With rev-vdW-DF2, we obtain for Al(CH₃CH(CH₂)CH₃)F* on Al/Ni-terminated NiAl(110) a sum of net atomic Bader charges over the adsorbate of 0.25 e, a ΔWF on adsorption, 0.94 nm² per adsorbate of -0.28 eV and a highest adsorbate normal-mode frequency (harmonic approximation) of 3000 cm⁻¹.

Calculations on carbon at an interstitial site (Cᵢ) in diamond cubic elemental silicon (neutral charge state) with PBEsol (remark: rough, as its electronic state depends on the k-points; rough, as it relaxed to another structure than r2SCAN's; that move may be an artifact of one k-point; rough, as its distortion may be an artifact of one k-point) yield a shortest C–Si interatomic distance of 1.76 Å, a radial force constant of the shortest C–Si pair of 21.0 eV/Å², a d(C–Si) for the 2nd–3rd nearest Si atoms of 1.82 Å, a k_stretch(C–Si) for the 2nd–3rd closest Si atoms to C of 14.9 eV/Å², a distance between C and its 4th closest Si neighbour of 3.07 Å and a bond-stretching force constant k between C and its 4th closest Si atom of 0.5 eV/Å².

Calculations on wurtzite AlN alloyed with Sc at 33.3% of the cation sites (film orientation (0001), -2% biaxial strain, single quasi-random Al₃₂Sc₁₆N₄₈ supercell, mono-domain) with r²SCAN+rVV10 yield a frozen-ion piezoelectric stress coefficient e33 of -0.65 C/m2, an internal-relaxation part of the piezoelectric stress coefficient e33 of 2.46 C/m2 and a C33 (clamped-ion) of 393 GPa.

Calculations on the aqueous reaction between the HF₂⁻ anion and SiHF₂-H that breaks the Si–H bond (with 3 extra explicit water molecules and 1 M etchant, via an associative route) with DLPNO-CCSD(T)/CBS//B3LYP-D4 plus ωB97M-V/SMD solvation (remark: this method missed its lab check; in ωB97M-V/SMD it lies below a neighboring minimum, so is no barrier from that side) yield a ΔG_TS2 (Si-F bond forming + H transfer, T = 25 °C, relative to the free reactants) of 31.3 kJ mol⁻¹.